DFT results

formula & space group & case & method & conduction band minimum below the vacuum level [eV] & observed \\
\hline
CoO8Cl2 & R-3 & sheet, 1 layer & r2SCAN+rVV10 & 5.81 & - \\
Ba4PBiO & I4mm & (100) surface, 5.1 Å film & HSE & 1.22 & - \\
BiSe2 & C2/m & sheet, 1 layer & LDA & 4.50 & - \\
Hf2ZrSiC4 (11-20) & No. 156 & slab thickness = 3.5 Å & GGA-PBEsol & 2.74 & - \\
Sn2Zr3Se8 & C2/m & (110) surface, 6.7 Å film & GGA-PBEsol & 4.59 & - \\
InGa2P2Sb (010) & No. 8 & slab thickness = 8.2 Å & SCAN+rVV10 & 3.99 & - \\
HfZr2SiC4 & P3m1 & (11-20) surface, 8.6 Å film & r²SCAN & 2.47 & - \\
Y6NiBr10 (010) & No. 2 & slab thickness = 8.1 Å & LDA & 3.73 & - \\
K2MnI5 & I4mm & (100) surface, 8.3 Å film & r2SCAN+rVV10 & 5.53 & - \\
Hg2SeTe (110) & No. 122 & slab thickness = 6.7 Å & GGA-PBEsol & 4.36 & - \\
ZrSnSe4 & No. 36 & 2D form, 3-layer stack & rVV10 & 4.49 & - \\
SiSSe & No. 14 & 2D form, 3-layer stack & r2SCAN+D3(BJ) & 3.25 & - \\
RbKMgH4 (100) & No. 107 & slab thickness = 10.1 Å & LDA & 0.88 & - \\
Cs2NaMnH6 & P-3m1 & (11-20) surface, 6.2 Å film & r2SCAN+rVV10 & 1.14 & - \\
Sb4STe5 & - & 2D form & LDA & 4.58 & - \\
BaTiO3 (001) & No. 11 & slab thickness = 6.3 Å & vdW-DF & 0.96 & BaTiO3 (phase not stated): electron affinity 3.82 eV (conduction band minimum relative to vacuum) \\
TiS2I2 & - & Hf substituting for Ti in a sheet, 1 in 8 & r2SCAN+D3(BJ) & 5.05 & - \\
InGaNAs (010) & No. 8 & slab thickness = 3.7 Å & GGA-PBEsol & 3.75 & - \\
ScAgTe2O8 (010) & No. 65 & slab thickness = 3.6 Å & HSE & 5.13 & - \\
CsCdAs & P4/nmm & (100) surface, 9.2 Å film & HSE & 2.24 & - \\
Cd3Zn2S3Te2 & I-4m2 & (100) surface, 4.2 Å film & LDA & 3.84 & - \\
ZnAl2Se4 (101) & No. 121 & slab thickness = 14.6 Å & HSE & 3.69 & - \\
PdSnSe4 & No. 12 & 2D form, 2-layer stack & SCAN+rVV10 & 5.09 & - \\
KClF2 (11-20) & No. 166 & slab thickness = 10.8 Å & HSEsol & 2.27 & - \\